Relaxed structures from a DFT study of the gas-phase protolysis Al(CH3)3 + CH3C(O)OH → Al(CH3C(O)O)(CH3)2 + CH4

They can include metastable forms and fragments. Learned potentials proposed many of the starting structures.

The reactants' complex (1 Al, 5 C, 13 H and 2 O atoms, singlet), relaxed in ωB97X-D3(BJ):
21
pbc="F F F"
Al 1.001 -0.213 0.24
C 2.049 -1.577 -0.704
H 3.131 -1.454 -0.519
H 1.786 -2.599 -0.382
H 1.907 -1.532 -1.798
C 1.257 1.633 -0.524
H 0.806 2.533 -0.063
H 1.153 1.724 -1.619
H 2.338 1.762 -0.321
C 0.847 -0.225 2.202
H 1.794 0.077 2.683
H 0.074 0.474 2.57
H 0.595 -1.225 2.598
C -3.191 -0.372 -0.667
H -3.432 -0.218 -1.731
H -3.277 -1.436 -0.422
H -3.895 0.229 -0.074
C -1.791 0.099 -0.43
O -0.851 -0.684 -0.259
O -1.636 1.401 -0.435
H -0.664 1.603 -0.344
